Computed values

InWN3 [P21/m]; PET-MAD-S 1.6 (machine-learned potential); volume: 15.2 Å³ per atom
Ca2Ti2SnSiO10 [No. 5], biaxially strained by +0.75% in the (010) plane; DFT-PBEsol; volume: 12.4 Å³ per atom
GaAlP2 [No. 115]; MACE-MPA-0 (machine-learned potential); volume: 20.8 Å³ per atom
V6Zn2C [No. 139]; DFT-HSE06; volume: 12.5 Å³ per atom
Lu2WMo [No. 99]; PET-OMat-S (machine-learned potential); volume: 21.8 Å³ per atom
SrPdCuGe2 [No. 119]; PET-OMAD-S (machine-learned potential); volume: 18.7 Å³ per atom
Ni3Pb [No. 139]; DFT-PBEsol; volume: 13.1 Å³ per atom
Pb2TiSiO6 [P4/mmm]; MACE-MPA-0 (machine-learned potential); volume: 11.7 Å³ per atom
Cu2GeS2Te [No. 44], uniaxially strained by -1% along [010]; DFT-r2SCAN; volume: 20.8 Å³ per atom
La2Zn2PSbO2 [No. 99], uniaxially strained by -1.5% along [100]; PET-OMAD-S (machine-learned potential); volume: 18.9 Å³ per atom
LaPtInGa2 [F222]; DFT-PBEsol; volume: 20.3 Å³ per atom
Sr2ScTaO6 [No. 123]; r2SCAN+D3(BJ)-ATM; volume: 13.2 Å³ per atom